DFT (r2SCAN) predicts that LaZn2Sn2 (Cmcm) has a NN Zn–Zn separation of 2.60 angstrom, a nearest-neighbour bond length d(Zn–Sn) of 2.79 angstrom, a NN Sn–Sn separation of 3.15 angstrom and a nearest-neighbour bond length d(La–Sn) of 3.26 angstrom.
DFT (r2SCAN) predicts that CsK2(O2)3 (P6/mmm) has an avg. Bader vol. (Cs) of 36.8 Å3, an avg. Bader vol. (K) of 19.6 Å3 and an avg. Bader vol. (O) of 15.9 Å3.
DFT (r2SCAN) gives YMg2Cu3 (P63/mmc) (remark: metallic, and in good metals electrons carry most of the heat) a B/G of 2.10, a longitudinal speed of sound of 4.78 km s⁻¹, a transverse wave speed c_T of 2.58 km s⁻¹, a mean acoustic wave velocity of 2.88 km s⁻¹, a Θ_D of 330 K and a minimum lattice thermal conductivity of 0.82 W/mK.
r2SCAN+rVV10 gives NaCuZn2Cl6 (C2/c) a 3d orbital population per Cu atom (occupied states) of 9.8, an occupied Cu 3d band centre relative to the VBM of -0.52 eV, a 3d orbital population per Zn atom (occupied states) of 10, an occupied Zn 3d band centre relative to the VBM of -7.27 eV, a 3p orbital population per Cl atom (occupied states) of 5.7 and an occupied Cl 3p band centre relative to the VBM of -3.96 eV.
r2SCAN+rVV10 gives CeSc2Br6 (C2/m) a b-axis electron effective mass of 0.75 m0, an electron effective mass along an axis tilted 12 degrees from [101] of 5.1 m0 and an electron effective mass along an axis tilted 2 degrees from [10−1] of 10 m0.
r2SCAN+U+rVV10 predicts that lepidocrocite (FeO(OH)) (Cmc2_1) has a bandgap pressure coefficient α_P of -14.1 meV/GPa, a computed band gap volume deformation potential of 1.26 eV, a computed a_V (lowest direct gap) of 1.12 eV, a logarithmic volume derivative of the magnetic moment of 0.04 and a bulk modulus −V(∂P/∂V) of 89.6 GPa. Experiment gives FeO(OH) (phase not stated) a bulk modulus of 111 GPa.
r2SCAN+rVV10 predicts that TlMgIn2Br5 (Cmc2_1) has a ΔE_f of -1.04 eV per atom.
DFT (r2SCAN) predicts that WFe2Ir (I-4m2) has an ε″ (interband, 3 eV) of 28 and an ε″ (interband, 5 eV) of 11.
DFT (r2SCAN) gives MnRhPtZn (F-43m) a bulk modulus B_0 of 188 GPa.
r2SCAN+rVV10 predicts that hexagonal LiAl2(OH)6Br has a ΔE_f of -1.92 eV per atom.
DFT (r2SCAN) predicts that TiNbNi2Si4 (P4mm) has a nearest-neighbour bond length d(Ni–Si) of 2.29 angstrom, a NN Si–Si separation of 2.52 angstrom, a nearest-neighbour bond length d(Ti–Si) of 2.64 angstrom and a nearest-neighbour bond length d(Nb–Si) of 2.67 angstrom.
r2SCAN+U shifted to the HSE06 gap predicts that CsWF6 (C2/c) has a computed optical absorption onset relative to E_g of 3.92 eV, a photon energy hν at the 10 per micron onset of direct absorption of 6.36 eV, a direct optical absorption coefficient α at λ = 589 nm of 0.00 per μm and an ideal solar cell efficiency for a 0.5 μm thick absorber with direct absorption only of 0.7 %.